At the MS2 level, a (100)-oriented surface of orthorhombic CdHg2STe2 (space group Cmc21, No. 36) (13.3 Å film) shows a calculated band gap of 0.97 eV.

At the optB88-vdW level, a neutral Y vacancy in tetragonal YPt2Zn (space group P4/mmm, No. 123) (32-atom cell) shows a density of states within about 0.4 eV of the Fermi level of 0.308 states/eV per atom.